Calculated properties

* amorphous InGaZnO4 of low density (5.24 g/cm³), O atom (bonded to 2 Ga and 2 Zn; 2.96 Å from the defect) at interstitial H (charge -1; as H on metal; nearest metals In at 1.7 Å, Ga at 2.7 Å, Zn at 3.0 Å, Zn at 3.3 Å and Ga at 3.5 Å): r²SCAN (remark: not checked against measurements; a learned potential made the glass; usually not the lowest form at this charge; without the cell's charged background, about 0.2 eV higher per unit of positive charge; with the core hole its sign may differ) initial-state contribution to the O 1s binding energy shift from the average over O atoms in the defect-free film 0.35 eV, initial-state ΔBE(O 1s) vs. the same atom without the defect -0.01 eV